DFT results

With DFT-HSE06, we obtain for Sb substituting for Si (next to 4 Hf and 4 Si) in HfSi2 [C2/c] (1 in 20) a DOS near EF (about ±0.4 eV) of 0.257 states/eV per atom.
Calculations on a nickel substitutional on iron (Ni_{Fe}) (site 2 of 2) in Fe2CoPt3 [P4/mmm] (dopant: Ni, 12.5%) with DFT-PBEsol yield a DOS near EF (about ±0.4 eV) of 0.958 states/eV per atom, a spin polarization near the Fermi level of -43.60 %, a total spin moment per cell of 32.82 μ_B and a largest local spin magnetic moment μ_spin of 3.130 μ_B.
Calculations on Al substituting for Ge (6-fold site) in V10Ge7 [P-31m] (7.14% Al) with DFT-PBEsol yield a DOS near EF (about ±0.4 eV) of 0.784 states/eV per atom.
Calculations on a neutral vacancy on the bismuth sublattice (V_{Bi}) in La2BiO2 [I4/mmm] (cell size N_atoms = 25) with SCAN+rVV10 yield a DOS near EF (about ±0.4 eV) of 0.216 states/eV per atom.
Calculations on a bismuth substitutional on ruthenium (Bi_{Ru}) in 4H-barium ruthenate [P6_3/mmc] (site fraction 1/8) with r²SCAN+rVV10 yield a DOS near EF (about ±0.4 eV) of 0.585 states/eV per atom.
Calculations on an yttrium substitutional on zirconium (Y_{Zr}) in Hf6Zr2Mn [P-62m] (site fraction 1/6) with DFT-HSE06 yield a DOS near EF (about ±0.4 eV) of 0.891 states/eV per atom.
Calculations on Pd2SbTe3 [P-3] with DFT-HSE06 yield a DOS near EF (about ±0.4 eV) of 0.372 states/eV per atom.
With DFT-PBEsol, we obtain for a nickel substitutional on gold (Ni_{Au}) (7-fold site) in YScAu2Ge2 [P3m1] (site fraction 1/8) a DOS near EF (about ±0.4 eV) of 0.201 states/eV per atom.
With MS2, we obtain for an antimony substitutional on ruthenium (Sb_{Ru}) in modified-fluorite ruthenium dioxide (site fraction 1/8) a DOS near EF (about ±0.4 eV) of 0.529 states/eV per atom.
Calculations on TaRhCu3Ni [R3m] with r²SCAN+rVV10 yield a DOS near EF (about ±0.4 eV) of 0.575 states/eV per atom and an excess enthalpy over a mechanical mixture of F-43m TaRhNi4 and F-43m TaRhCu4 of 14.07 meV per atom.
Calculations on an aluminum substitutional on boron (Al_{B}) (site 1 of 3) in NbW2MoB4 [Amm2] (site fraction 1/12) with DFT-r2SCAN yield a DOS near EF (about ±0.4 eV) of 0.375 states/eV per atom.
Calculations on an aluminum substitutional on arsenic (Al_{As}) in BaSbAs [P3m1] (site fraction 1/9) with r²SCAN+rVV10 (remark: doubtful: the cells may differ in a second way, such as a distortion that only some of them made, so their differences needn't come from the stated change) yield a DOS near EF (about ±0.4 eV) of 0.396 states/eV per atom.
With DFT-PBEsol, we obtain for a neutral Al vacancy (site 5 of 5) in Ga3Al5N7As [Cm] (32-atom cell) a DOS near EF (about ±0.4 eV) of 0.220 states/eV per atom.
With r²SCAN+rVV10, we obtain for a manganese substitutional on tin (Mn_{Sn}) (site 2 of 6) in Sn3Ge4 [P1] (site fraction 1/12) a DOS near EF (about ±0.4 eV) of 0.149 states/eV per atom, a spin polarization near the Fermi level of 23.68 %, a total spin moment per cell of 3.535 μ_B and a largest local spin magnetic moment μ_spin of 3.913 μ_B.
Calculations on neutral antisite gallium on the tin sublattice (Ga_{Sn}) in Ag2GaSnSe4 [I-4] (cell size N_atoms = 40) with TM yield a DOS near EF (about ±0.4 eV) of 0.254 states/eV per atom.
Calculations on Fe substituting for Al in gamma-TiAl [P4/mmm] (12.5% Fe) with DFT-PBEsol yield a DOS near EF (about ±0.4 eV) of 0.902 states/eV per atom, a spin polarization near the Fermi level of -2.89 %, a total spin moment per cell of 0.137 μ_B and a largest local spin magnetic moment μ_spin of 0.438 μ_B.
With DFT-HSE06, we obtain for TiAl2 [Cmmm] a DOS near EF (about ±0.4 eV) of 0.344 states/eV per atom.
With DFT-HSE06, we obtain for a neutral vacancy on the tin sublattice (V_{Sn}) (site 2 of 6) in La2Sn5 [P2/m] (cell size N_atoms = 28) a DOS near EF (about ±0.4 eV) of 0.443 states/eV per atom.
With SOGGA, we obtain for a tin substitutional on gallium (Sn_{Ga}) in Sc2ZnGa [P4/mmm] (site fraction 1/8) a DOS near EF (about ±0.4 eV) of 0.639 states/eV per atom.
With r²SCAN-L, we obtain for Ti substituting for Zr in Hf3Zr3In [P63/m] (1 in 12) a DOS near EF (about ±0.4 eV) of 1.024 states/eV per atom.
With DFT-HSE06, we obtain for a lithium substitutional on palladium (Li_{Pd}) (site 1 of 2) in α-NbPd3 (dopant: Li, 6.67%) a DOS near EF (about ±0.4 eV) of 0.374 states/eV per atom.
Calculations on NbW2Mo5 [I4/mmm] with DFT-HSE06 yield a DOS near EF (about ±0.4 eV) of 0.372 states/eV per atom.
With HISS, we obtain for neutral antisite tin on the germanium sublattice (Sn_{Ge}) in ordered Sn0.4375Ge0.125Si0.4375 [P2] (cell size N_atoms = 32) a DOS near EF (about ±0.4 eV) of 0.005 states/eV per atom.
Calculations on a neutral P-on-Pt antisite (next to 3 Sb) in La2Pt2SbP [P3m1] (24-atom cell) with r²SCAN+SOC yield a DOS near EF (about ±0.4 eV) of 0.435 states/eV per atom.
Calculations on an iron substitutional on iridium (Fe_{Ir}) (next to 6 Sn and 3 U) in UIrSn [P-62m] (dopant: Fe, 16.7%) with DFT (LDA) yield a DOS near EF (about ±0.4 eV) of 2.024 states/eV per atom, a spin polarization near the Fermi level of 67.68 %, a total spin moment per cell of 11.28 μ_B and a largest local spin magnetic moment μ_spin of 1.826 μ_B.
With DFT-HSE06, we obtain for Mn substituting for Ta (next to 6 Ir, 5 Si and 4 Ta) in ZrTa3Ir4Si4 [Pm] (1 in 6) a DOS near EF (about ±0.4 eV) of 0.325 states/eV per atom, a spin polarization near the Fermi level of 0.79 %, a total spin moment per cell of 3.82 μ_B and a largest local spin magnetic moment μ_spin of 4.208 μ_B.
With r²SCAN+rVV10, we obtain for a rhodium substitutional on iridium (Rh_{Ir}) in Mg4IrZn [I4/m] (site fraction 1/10) a DOS near EF (about ±0.4 eV) of 0.404 states/eV per atom.
Calculations on a neutral vacancy on the niobium sublattice (V_{Nb}) (site 1 of 2) in ZrNb2N3 [R32] (cell size N_atoms = 48) with DFT-r2SCAN yield a DOS near EF (about ±0.4 eV) of 0.354 states/eV per atom.
With r²SCAN+SOC, we obtain for a zinc substitutional on silver (Zn_{Ag}) in AgGa2Al5 [C2/m] (site fraction 1/4) a DOS near EF (about ±0.4 eV) of 0.321 states/eV per atom.
With AM05, we obtain for a neutral vacancy on the nitrogen sublattice (V_{N}) (site 4 of 5) in Hf3Zr3CN5 [Pmm2] (cell size N_atoms = 24) a DOS near EF (about ±0.4 eV) of 0.317 states/eV per atom.
Calculations on a carbon substitutional on arsenic (C_{As}) in Al4N2PAs [P3m1] (site fraction 1/4) with DFT (LDA) yield a DOS near EF (about ±0.4 eV) of 0.097 states/eV per atom.
Calculations on P substituting for S (site 2 of 4) in ZrMo3S8 [Imm2] (1 in 16) with HSE12s yield a DOS near EF (about ±0.4 eV) of 0.236 states/eV per atom.